* As vacancy near the interface of pseudomorphic Al0.25Ga0.75As on GaAs(001), 2.1 Å deep in Al0.25Ga0.75As from interface 1, site coordinated by 1 Al and 3 Ga: HSE (remark: one site in one model; this method missed its lab check) isotropic HFCC (69Ga) of the atom with the largest spin population, charge state 0 1498.8 MHz